According to rev-vdW-DF2//r²SCAN+rVV10, an inhibitor layer of (tert-butyl)(dimethylamino)dimethylsilane (bound by SiMe2(tBu)(NMe2) + H* → SiC6H15* + C2H7N) on amorphous HfO2 surface bearing 6.7 OH groups per nm² (1.19 nm² cell) (remark: r2SCAN+rVV10 missed its lab check on layers' densities and losses; one patch of a glass that a learned potential made; this layer may not form) has a saturation uptake per unit area, until sites run out or further molecules gain over 0.5 eV less than the first of 1.7 molecules per nm².